Compound, Space group, Case, Functional, Result
tetragonal PTa, "I41md, no. 109", (100) in-plane biaxial strain of +1.5%, r2SCAN, ΔE vs. the undeformed cell 7.264 meV atom⁻¹; mean in-plane stress σ_∥ (positive = tensile) 5.126 GPa
trigonal ordered Ga0.875Al0.125S, "P3m1, no. 156", (0001) in-plane biaxial strain of +2%, MACE-MPA-0+D3(BJ) (machine-learned potential), ΔE vs. the undeformed cell 7.495 meV atom⁻¹; mean in-plane stress σ_∥ (positive = tensile) 2.555 GPa
rhombohedral Ge3Ru2, "R-3c, no. 167", "(10-10) biaxial strain, ε_∥ = +1%, ε_⊥ = 0", MACE-MPA-0 (machine-learned potential), ΔE vs. the undeformed cell 3.317 meV atom⁻¹; mean in-plane stress σ_∥ (positive = tensile) 3.075 GPa
α-quartz GeO2, "P3121, no. 152", [1-100] axis strained uniaxially by +1.5%, rigid-ion Morse (force field), ΔE vs. the undeformed cell 0.529 meV atom⁻¹; uniaxial stress (tension positive) 0.697 GPa
Mo4Te7Se, Cm, -1.2% biaxial strain in the (100) plane, rev-vdW-DF2, ΔE vs. the undeformed cell 3.718 meV atom⁻¹; mean in-plane stress σ_∥ (positive = tensile) -1.959 GPa
tetragonal Hg2S7Zn5, "I-4m2, no. 119", (001) in-plane biaxial strain of -1%, PET-MAD-S 1.6+D3(BJ) (machine-learned potential), ΔE vs. the undeformed cell 0.961 meV atom⁻¹; mean in-plane stress σ_∥ (positive = tensile) -0.744 GPa
tetragonal Al2Co5Ti3, "P4/mmm, no. 123", (001) in-plane biaxial strain of +1.2%, PBEsol, ΔE vs. the undeformed cell 2.874 meV atom⁻¹; mean in-plane stress σ_∥ (positive = tensile) 3.238 GPa
tetragonal Br6Cs2HgPd, "I4/mmm, no. 139", [100] axis strained uniaxially by -1%, PET-OMat-S (machine-learned potential), ΔE vs. the undeformed cell 0.089 meV atom⁻¹; uniaxial stress (tension positive) -0.062 GPa
Cu3Au-type Cu3Pd, -, [001] axis strained uniaxially by +1%, EAM (force field), ΔE vs. the undeformed cell 0.143 meV atom⁻¹; uniaxial stress (tension positive) 0.373 GPa
CdZn5S6, R3, +4.5% uniaxial strain along [11-20], Stillinger-Weber (force field), ΔE vs. the undeformed cell 10.12 meV atom⁻¹; uniaxial stress (tension positive) 3.696 GPa
monoclinic As2W, "C2/m, no. 12", "(001) biaxial strain, ε_∥ = +2.4%, ε_⊥ = 0", PET-OMAD-S (machine-learned potential), ΔE vs. the undeformed cell 18.38 meV atom⁻¹; mean in-plane stress σ_∥ (positive = tensile) 6.836 GPa
chalcopyrite AgAlSe2, -, [001] axis strained uniaxially by -1%, WC, ΔE vs. the undeformed cell 0.221 meV atom⁻¹; uniaxial stress (tension positive) -0.286 GPa